Calculated properties

Crystal  Space group  Functional  Remark  Bulk modulus [GPa]
Y2PtZn  P4/mmm  SevenNet-l3i5 (machine-learned potential)  -  83
C10H8N2O2Te  P-1  SevenNet-l3i5+D3(BJ) (machine-learned potential)  doubtful: it relaxed to a cell whose proportions differ from the given one's by over 8%  15